With r²SCAN+rVV10, we obtain for a KOH·4H2O(11-1) slab in No. 14 (top layer a half-occupied layer of O2H2, then 2 H) a surface energy of 0.31 J/m2.

Calculations on V(Cu) in In3CuP2Te2 in No. 115 with hybrid DFT (HSE06) yield a transition level above valence band (0/-1) of 0.04 eV and a transition level below conduction band (0/-1) of 0.76 eV.

With hybrid DFT (HSE06), we obtain for a RuBiO4(11-1) slab in No. 15 (top layer O, then a half-occupied layer of Bi and O, from the bulk band edges) an ionization energy of 5.68 eV.

With r²SCAN+rVV10, we obtain for V(S)^× in As2Te2S in No. 166 (S-rich) a defect formation energy of 1.85 eV.

Calculations on the (101) surface of Ca3As4 in Fdd2 (ending in As over As and 2 Ca, from the bulk band edges) with r²SCAN+rVV10 yield an electron affinity of 3.36 eV.

With r²SCAN with HSE06 band edges, we obtain for Li(Sr) in Sr2BaO3 in No. 164 (remark: further charges may be stable) a zero phonon line (electron capture at charge 0) of 3.16 eV, a relaxation energy (electron capture at charge 0) of 0.91 eV, a mean phonon energy (electron capture at charge 0) of 39 meV, a lower bound on the Huang Rhys factor (electron capture at charge 0) of 23.3, a classical barrier to nonradiative capture (electron capture at charge 0) of 1.40 eV and an emission peak if radiative (electron capture at charge 0) of 2.25 eV.

Calculations on Al on Zr's site next to Sc on Zr's site in monoclinic ZrO2 in P21/c with DFT (r2SCAN) yield a lowest energy found relative to the nearest pair (charge -2, 4.56 Å apart) of 0.03 eV.

With DFT (r2SCAN), we obtain for Ta as a dilute alloying solute in CrGe in No. 198 (remark: it replaces Cr; with a chemical potential of -0.02 eV for the replaced atom) a heat of solution from its element of -0.42 eV.

With r²SCAN+rVV10 with HSE06 band edges, we obtain for interstitial H in Te in R-3 (in the growth that favours it most) a formation energy with Fermi level in mid gap of 1.45 eV.

Calculations on an Ag2SbBS4(110) slab in No. 31 (top layer Sb, then S) with DFT (r2SCAN) yield a tensile surface stress averaged over directions of 0.5 N/m.

With r²SCAN with HSE06 band edges, we obtain for Sb(Ge) in MgBa2Ge2O7 in No. 113 a transition level above valence band (+1/0) of 3.35 eV, a transition level below conduction band (+1/0) of 2.17 eV, a transition level above valence band (0/-1) of 3.92 eV and a transition level below conduction band (0/-1) of 1.60 eV.

Calculations on a nearest-neighbor V(O)–S(O) pair in α-quartz SiO2 in No. 154 with hybrid DFT (HSE06) yield a binding energy (positive if they attract) (S_O(0) + v_O(0) → S_O–v_O(0)) of 0.43 eV and a binding energy (positive if they attract) (S_O(0) + v_O(-1) → S_O–v_O(-1)) of 0.63 eV.